{"formula": "amorphous InGaZnO₄ (a-InGaZnO₄)", "case": "O atom (bonded to 2 In and 1 Ga at 1.85 to 2.24 Å), pristine structure from quench run 2", "xc": "LAK on r2SCAN geometries", "remark": "such values missed their lab check; a learned potential made the glass", "C_Q(¹⁷O) [MHz]": 4.98}
{"formula": "In-Ga-Zn oxide (amorphous, 1:3:2 metal atomic ratio)", "case": "O atom (bonded to 3 Ga at 1.85 to 1.94 Å), pristine structure from quench run 1", "xc": "LAK on r2SCAN geometries", "remark": "such values missed their lab check; a learned potential made the glass", "C_Q(¹⁷O) [MHz]": 4.90}
{"formula": "amorphous In-Ga-Zn oxide (In:Ga:Zn = 2:3:1)", "case": "O atom (bonded to 1 In, 1 Ga and 2 Zn at 1.88 to 2.15 Å), defect-free, quenched sample 1", "xc": "HSE06 on r2SCAN geometries", "remark": "such values missed their lab check; a learned potential made the glass", "C_Q(¹⁷O) [MHz]": 3.25}
{"formula": "a-In-Ga-O (cation ratio In:Ga = 1:1)", "case": "O atom (bonded to 3 In and 1 Ga; 3.55 Å from the defect) at interstitial H (charge +1; as a hydroxyl; nearest metals Ga at 2.4 Å, In at 2.7 Å, In at 2.8 Å, Ga at 3.1 Å and Ga at 3.3 Å)", "xc": "LAK on r2SCAN geometries", "remark": "such values missed their lab check; a learned potential made the glass", "C_Q(¹⁷O) [MHz]": -2.31}
{"formula": "In-Ga-Zn oxide (amorphous, 4:2:3 metal atomic ratio)", "case": "O atom (bonded to 1 Ga and 3 Zn at 1.86 to 2.22 Å), pristine structure from quench run 2", "xc": "LAK on r2SCAN geometries", "remark": "such values missed their lab check; a learned potential made the glass", "C_Q(¹⁷O) [MHz]": 3.13}
{"formula": "In-Ga-Zn oxide (amorphous, 2:2:1 metal atomic ratio)", "case": "O atom (bonded to 1 In, 1 Ga and 1 Zn at 1.89 to 2.07 Å), pristine structure from quench run 4", "xc": "DFT (r2SCAN)", "remark": "such values missed their lab check; a learned potential made the glass", "C_Q(¹⁷O) [MHz]": 3.36, "quadrupolar asymmetry": 0.39}
{"formula": "In-Ga-Zn oxide (amorphous, 1:4:1 metal atomic ratio)", "case": "O atom (bonded to 1 In and 2 Ga; 2.66 Å from the defect) at interstitial H (charge -1; as H on metal; nearest metals Ga at 1.6 Å, Ga at 1.7 Å, Ga at 2.9 Å, Ga at 3.1 Å and Ga at 3.2 Å)", "xc": "HSE06 on r2SCAN geometries", "remark": "such values missed their lab check; a learned potential made the glass; usually not the lowest form at this charge", "C_Q(¹⁷O) [MHz]": 5.37}
{"formula": "a-In-Ga-O (cation ratio In:Ga = 3:1)", "case": "O atom (bonded to 3 In and 1 Ga; to 2 In and 1 Ga without the defect; 2.71 Å from the defect) at interstitial H (charge -1; as H on metal; nearest metals Ga at 1.5 Å, In at 2.3 Å, In at 2.5 Å, In at 3.3 Å and Ga at 3.4 Å)", "xc": "DFT (r2SCAN)", "remark": "such values missed their lab check; a learned potential made the glass; usually not the lowest form at this charge; includes a lasting rearrangement of the glass", "C_Q(¹⁷O) [MHz]": 3.52, "quadrupolar asymmetry": 0.42}